When an In atom (bonded to 6 O at 2.09 to 2.55 Å) in amorphous InGaZnO₄ cooled from the melt at 3 K/ps (non-defective cell, melt-quench realization 7) is calculated with r²SCAN with semicore states (remark: such values missed their lab check, which had only other elements; a learned potential made the glass), the ¹¹⁵In NMR quadrupolar coupling parameter C_Q is 300 MHz.